GeAsTe3 [R-3, #148] (temperature: 600, bands: hse06, carriers: holes, doping: 19) was studied in strained cells' stresses (r²SCAN+rVV10), where its longitudinal modulus, as AMSET was given it equals 50 GPa.
Within r2SCAN, Pb3Bi4O9(10-10) surface [R3, #146] (remark: perhaps lowered by a distortion) is found to have a surface energy of 0.22 J/m².
InGaSiSe2 [P3m1, #156] (temperature: 300) was studied in r²SCAN+rVV10, where its lattice thermal conductivity in r2SCAN with dispersion forces at 300 K in the best direction equals 16.2 W/(m K), its mean lattice thermal conductivity with one isotope of each element at 300 K by the Boltzmann equation in r2SCAN equals 11.58 W/(m K), its share of the heat-carrying phonons' scattering that is by four-phonon collisions at 300 K by the Boltzmann equation in r2SCAN equals 11.5 %, its free path beyond which half of the heat is carried at 300 K by the Boltzmann equation in r2SCAN equals 71.3 nm, its lattice thermal conductivity along a at 300 K by the Boltzmann equation in r2SCAN equals 16.17 W/(m K) and its lattice thermal conductivity along b at 300 K by the Boltzmann equation in r2SCAN equals 16.17 W/(m K).
Within r2SCAN, BiO2 (bismuth dioxide) [P6/mmm, #191] is found to have a net moment of 0.00 μB per atom.
Within r2SCAN, ScIn2Ga3O9 [P63cm, #185] (temperature: 300) is found to have a lattice thermal conductivity along c at 300 K by the Boltzmann equation in r2SCAN of 13.06 W/(m K).
Within strained cells' stresses (r²SCAN), cubic magnesium nitride is found to have a longitudinal modulus, as AMSET was given it of 233 GPa.
Within r²SCAN+U, YCr(BO3)2 [R-3, #148] is found to have a density of 4.21 g/cm³ and an energy above competing phases of 14 meV/atom.
Within r²SCAN, with independent particles, TiWGe2Si2 [F222, #22] is found to have a film's extinction coefficient k at 365 nm of 2.50 and a film's refractive index n at 365 nm of 3.81.